Formula  Symmetry  Case  Method  Remark  Top optical phonon [cm⁻¹]
AgNb₂  I4/mmm, No. 139  -  BEEF-vdW  without LO-TO splitting  220
GeBiTe2Se  C2  +0.5% biaxial strain in the (001) plane  PET-OMat-S+D3(BJ) (machine-learned potential)  without LO-TO splitting  289
W₃Ti₂  R3̄m, No. 166  under biaxial strain of +1% in the (0001) plane  HSE06  without LO-TO splitting  279
CrMo3Ru2  R-3m  +1.2% biaxial strain in the (11-20) plane  MACE-MPA-0 (machine-learned potential)  without LO-TO splitting  223
In₄PSb₃  R3m, No. 160  -  PBEsol  without LO-TO splitting  291
IrNi₃Ta₂  R3̄m, No. 166  lattice fixed to that of Ta₂CoNi₃  SevenNet-l3i5 (machine-learned potential)  without LO-TO splitting  413
CoRh₇  Fm3̄m, No. 225  -  HISS  not the ground state; without LO-TO splitting  256
Sn₃Ge₂Se₁₀  P3̄m1, No. 164  -  rVV10  without LO-TO splitting  230